With r2SCAN+rVV10, we obtain for Y2Mg3ONSe3Br [P21/m] a magnetic moment per atom of 0.00 μB per atom.

With r2SCAN+rVV10, we obtain for Hf2CS2 [P-3m1] a magnetic moment per atom of 0.00 μB per atom.

With r²SCAN, we obtain for LuRh2B2 [I4/mmm] a magnetic moment per atom of 0.00 μB per atom.

Calculations on Sr4ThC9 [Im-3m] with r²SCAN yield a magnetic moment per atom of 0.00 μB per atom.

With r²SCAN, we obtain for La5Mg [P4/mmm] a magnetic moment per atom of 0.00 μB per atom.

Calculations on BiAuO2 [C2/c] with HSE06 yield a magnetic moment per atom of 0.00 μB per atom.

With HSE06, we obtain for tuite (Ca3(PO4)2) a magnetic moment per atom of 0.00 μB per atom.

With r2SCAN+rVV10, we obtain for CsKBa4O5 [P2/m] a magnetic moment per atom of 0.00 μB per atom.

With r²SCAN, we obtain for ZrZn5 [F-43m] a magnetic moment per atom of 0.00 μB per atom.

With r²SCAN, we obtain for Ru8Al3Ge4Si3 [P4mm] a magnetic moment per atom of 0.00 μB per atom.

With r²SCAN, we obtain for BaTa2O6 [Cmcm] a magnetic moment per atom of 0.00 μB per atom.

With r²SCAN, we obtain for Zr3MoN6 [Ia-3] a magnetic moment per atom of 0.00 μB per atom.

With r²SCAN, we obtain for LiCuZnSiS4 [P-421m] a magnetic moment per atom of 0.00 μB per atom.

With r²SCAN, we obtain for Au6AlS2 [P21/m] (remark: the magnetic order is undecided) a magnetic moment per atom of 0.01 μB per atom.

Calculations on Cr4ZrN5 [P63/mmc] with r²SCAN yield a magnetic moment per atom of 0.00 μB per atom.

With r2SCAN+rVV10, we obtain for Ba6Pb7HgSe14 [R-3] a magnetic moment per atom of 0.00 μB per atom.